Crystal, Symmetry, Case, Method, Remark, Result, measured
ScTaMnCo, #99, -, PBEsol, -, calculated energy gap 0.00 eV, -
TiO2, Pnma, -, PBE, -, calculated energy gap 2.97 eV, TiO2 (phase not stated): band gap 3.0 eV (bulk)
WMoS2Se2, #156, -, PBE+D3(BJ), -, a-axis length 3.210 angstrom; unit-cell parameter c 24.85 angstrom, -
cadmium aluminum selenide (CdAl2Se4), #141, "Hg substitutional on Cd, sublattice concentration 1/4", PET-OMAD-S (machine-learned potential), -, ΔE_sub 0.70 eV, -
RuO2, P42/mnm, "(001) surface, 10.8 Å film", PBEsol, -, WF 4.38 eV, RuO2 (P42/mnm): work function 4.95 eV (uniformly oxidised above 600 C)
GaAl2PAs2, #156, "neutral Ga vacancy, supercell of 24 atoms", AM05, "doubtful: the moment doesn't fit the electron count, so bands are partly filled on this k-mesh", net μ_spin per cell 0.519 μB; highest spin moment of any atom 0.067 μB, -
SiC3, #115, -, MEAM (force field), -, modulus of rigidity (Hill average) 224.5 GPa; Young's modulus (Voigt–Reuss–Hill average) 474.9 GPa; νH 0.058; longitudinal acoustic velocity (polycrystalline average) 11.19 km s⁻¹; S-wave velocity of the polycrystalline material 7.665 km s⁻¹; Debye temperature (elastic) 1302 K, -
cubic zinc hexafluorozirconate, -, "O substitutional on F, 4.17% O doping", PBE, -, calculated widest gap in the density of states around EF 5.233 eV; calculated gap between the highest occupied and lowest unoccupied levels 0.000 eV, -
GaAl6, C2/m, "(100) surface, 4.7 Å film", PBEsol, -, density of electronic states g(E) within roughly 0.2 eV on either side of the Fermi level 0.457 states/eV per atom, -
NiFe, -, "(110) surface slab, approx. thickness 10 Å, Mn instead of the outermost Fe", PBE, -, density of electronic states g(E) within roughly 0.2 eV on either side of the Fermi level 0.801 states/eV per atom; highest spin moment of any atom 3.702 μB, -
LiVO2, #166, "(11-20) face, 5.5 Å thick film", PBEsol, -, calculated energy gap 0.00 eV, -
Ge3Si3N8, #146, "neutral Si-on-Ge antisite, pure-element reservoirs, 28-atom supercell", PET-OMat-S (machine-learned potential), -, E_f -2.46 eV, -
Ga6PN5, #8, -, PBEsol, -, average nearest-neighbor distance around Ga (CN = 3) 1.973 angstrom, -
CdHgTe2, #160, "neutral Hg vacancy (site 2 of 2), pure-element reservoirs, 32-atom supercell", PBEsol, -, E_f 1.61 eV, -
Ca2Mg4AsN3, #8, "neutral As vacancy, supercell of 50 atoms", optB88-vdW, doubtful, net μ_spin per cell 0.000 μB; highest spin moment of any atom 0.000 μB, -
WAl12, #204, "neutral Al vacancy, supercell of 26 atoms", PBEsol, -, average nearest-neighbor outward relaxation at the defect site -0.027 angstrom; largest atomic shift in the host crystal 0.240 angstrom, -
face-centered cubic copper, -, "(110) face, 5.0 Å thick film", WC, -, density of electronic states g(E) within roughly 0.2 eV on either side of the Fermi level 0.352 states/eV per atom, -
Pd2GeSi, P21/m, -, PBE, doubtful: it includes the strain energy of another functional's geometry, formation energy from the elements -0.44 eV per atom, -
sodium ferrite (NaFeO2), #12, -, SCAN, -, calculated widest gap in the density of states around EF 0.886 eV; calculated gap between the highest occupied and lowest unoccupied levels 0.886 eV, -
AlBAsSb, #160, -, LDA, doubtful: it includes the strain energy of another functional's geometry, formation energy from the elements 0.35 eV per atom, -
α-cesium chloride, -, -, PBEsol, -, a-axis length 4.063 angstrom; density ρ 4.168 g/cm³; average nearest-neighbour interatomic distance 3.519 angstrom; average nearest-neighbor distance around Cl (CN = 8) 3.519 angstrom, "a = 4.118 Å (CsCl type), density 3.988 g/cm³ (CsCl type)"
WPtPd, Imm2, "neutral Pd-on-W antisite, under -1.2% of biaxial strain in the (001) plane (on the ordered crystal's own axes), 27-atom cell, from the pure elements", AM05, doubtful: it includes the strain energy of another functional's geometry, E_f 0.67 eV, -
Al2In2GaAs2Sb3, #6, -, revTPSS, doubtful: it includes the strain energy of another functional's geometry, mixing enthalpy with respect to Cm In4GaAs2Sb3 and Cm Al4GaAs2Sb3 5.584 meV per atom, -
Zr2N2ClBr, #160, "atomically thin sheet, 2 ML", LDA, -, calculated energy gap 1.44 eV, -